Q: What does PBEsol on HSE06 geometries give for a complex of Mn replacing Ga and Sc replacing Ga (Mn_Ga–Sc_Ga) in GaN (charge +2, spin 1, about Cs symmetry, nucleus: Ga with 4 N at 1.92 to 2.06 Å, 3.27 Å from the atom with the most spin, mean of 2 alike)?
A: The CQ(⁶⁹Ga) is 29.8 MHz and the spin density integrated over the atom's Voronoi cell is 0.009 electrons.